First-principles data

Ru₂Al₃ [I4/mmm], vacancy-mediated migration of Os, on Ru's site, paired with a vacancy of Ru by DFT-r2SCAN → magnetic moment of Os in the lowest-energy state 0 μ_B, ground-state relaxation volume -0.9 Å3, shortest Os-Al distance in the lowest-energy state 2.53 angstrom, shortest Os-Ru distance in the lowest-energy state 2.99 angstrom